Zn3AlSbTe3 (space group Pmn2_1, no. 31)
functional: r²SCAN with the gap of HSE06, with independent particles
highest principal refractive index at 633 nm: 3.15

BiCuO2 (space group P2_1/m, no. 11)
functional: r²SCAN with the gap of HSE06, with independent particles
highest principal refractive index at 633 nm: 2.74

ZnBeTe2 (space group I-42d, no. 122)
functional: r²SCAN with the gap of HSE06, with independent particles
highest principal refractive index at 633 nm: 2.85

CaLaNb2O3N3 (space group Pm, no. 6)
functional: r²SCAN with the gap of HSE06, with independent particles
highest principal refractive index at 633 nm: 2.94

ZnAlSbTe (space group Pca2_1, no. 29)
functional: r²SCAN with the gap of HSE06, with independent particles
highest principal refractive index at 633 nm: 3.26